DFT results

- C10O10Mn2 (C2/c), on the lattice of C10O10Tc2: rVV10 (remark: doubtful) electron effective mass 4.06 m_0
- Zr8Zn4InGa3 (Immm), ε_biax = -3% in the (010) plane: r²SCAN a-axis length 5.916 Å, b 8.235 Å, c 12.12 Å, mass density 7.397 g cm⁻³, average nearest-neighbor distance 2.911 Å, shortest Zr–neighbor distance in the first coordination shell 2.898 Å
- MgHg5Te6 (R32): TASK (remark: doubtful: the gap is so narrow that the bands may be crossed or inverted) calculated Eg (direct) 0.041 eV
- Zr2TaTe6 (C2/m): r2SCAN+rVV10 heat of formation -0.82 eV per atom
- ScPdLiAl (I-4m2): r²SCAN volume 16.0 Å³/atom
- C38H22 (P2_1/c), at a pressure of 2 GPa: r2SCAN+D3(BJ) (remark: doubtful: two programs disagree under rVV10) hole eff. mass (directional harmonic avg.) 2.360 m_0
- KRb3Li4Te4 (I4mm): HISS (remark: doubtful) hole eff. mass (directional harmonic avg.) 0.801 m_0
- Zr4FeCo (I422): r²SCAN reflectance at 589 nm 60.85 %, optical constant n at 589 nm 3.272, 589 nm extinction coefficient 3.896, optical constant n at 193 nm 1.055, 193 nm extinction coefficient 2.342
- Ba5SrTi4O14 (Amm2), at a pressure of 4.5 GPa: r²SCAN calculated Eg (direct) 2.378 eV
- Ru3Al2Si (Cmmm), ε_biax = +4.5% in the (100) plane: SCAN+rVV10 electronic density of states near the Fermi level (within about 0.2 eV) 0.581 states/eV per atom, strain-induced change in total energy 71.82 meV atom⁻¹, average in-plane stress (tensile positive) 18.36 GPa
- K2FeO2F4 (C2/m): HSE06 heat of formation -1.67 eV per atom
- Ti (Pm-3n): PBEsol electronic density of states near the Fermi level (within about 0.2 eV) 2.446 states/eV per atom, spin polarization P close to the Fermi level -12.83 %, largest on-site spin moment 0.203 Bohr magnetons
- Ga4B3As7 (R3m): MS1 electron effective mass 0.17 m_0
- Y4AuZn (P4/mmm), +2.4% biaxial strain in the (001) plane, other dimensions held: r²SCAN calculated band gap 0.00 eV
- RhPtNiGa (F-43m): r²SCAN lowest optical-branch frequency at the BZ center (negative for an imaginary mode) -81.81 cm^-1
- InAlTe2 (I-42d): TASK calculated Eg (direct) 2.525 eV
- N (C2/c), at 6 GPa: r2SCAN+D3(BJ) hole eff. mass (directional harmonic avg.) 2.944 m_0
- Ga4SeS3 (Cm): LDA calculated band gap 1.10 eV
- AuAgCo6In4 (P3m1): r²SCAN heat of formation 0.18 eV per atom
- C10H10AuN2Se8 (P-1): B3PW91 calculated Eg (direct) 0.618 eV
- Zr3RhFe2Al3 (P-62m): PBEsol electronic density of states near the Fermi level (within about 0.2 eV) 0.760 states/eV per atom, modulus of rigidity (Hill average) 57.87 GPa, Young's modulus E in the Hill approximation 154.4 GPa, elastic tensor component C11 229.4 GPa, elastic tensor component C12 106.0 GPa, elastic tensor component C13 137.0 GPa
- CaFeSn (P4/nmm): r²SCAN electronic density of states near the Fermi level (within about 0.2 eV) 0.736 states/eV per atom, spin polarization P close to the Fermi level -43.47 %, largest on-site spin moment 2.898 Bohr magnetons
- Pt7Li3 (C2/m): OFR2 (remark: doubtful: it includes the strain energy of another functional's geometry) heat of formation -0.41 eV per atom
- PdCu2F5 (C2/m): PBEsol (remark: doubtful: the average over energy may be far from the value at the Fermi level itself, and can even change the other way) electronic density of states near the Fermi level (within about 0.2 eV) 0.445 states/eV per atom